* α-Al2O3, vacancy on the Al sublattice (V_Al), charge -1, spin 1, about C1 symmetry, nucleus: O with 3 Al at 1.77 to 1.84 Å, 3.12 Å from the atom with the most spin: r2SCAN on HSE06 geometries net spin within the atom's Voronoi cell 0.107 electrons